Calculated properties

Cr1 F6 K2 Mg1 (I4/mmm, no. 139) | vdW-DF-cx+U (remark: doubtful: it includes the strain energy of another functional's geometry) | mixing enthalpy with respect to C2/m KCrF₃ and C2/m KMgF₃: 9.615 meV per atom